α-PtO2 (space group P-3m1), 2D sheet, 2-layer by DFT (LDA) => theoretical direct band gap 1.960 eV
Mg3CTe (space group Pm-3m), neutral H at an interstitial site, 35-atom supercell, referenced to the pure elements by PET-OMAD-S (machine-learned potential) => E_form -0.03 eV
HfSe2 (space group P63/mmc), sheet, 4 layers by DFT-r2SCAN (remark: doubtful: the cell may not be fully relaxed) => theoretical energy band gap 0.32 eV [lab value: bulk HfSe2 (phase not stated): band gap = 1.13 eV (indirect, bulk)]
Li2TaVO6 (space group R3) by PBE0 => theoretical energy band gap 4.52 eV